## amorphous indium gallium oxide with an atomic In:Ga ratio of 2:1, In atom (bonded to 6 O at 2.10 to 2.49 Å), defect-free, quenched sample 7
LAK on r²SCAN geometries results
remark: such values missed their lab check, which had only other elements; a learned potential made the glass
quadrupole coupling constant C_Q of ¹¹⁵In: 197 MHz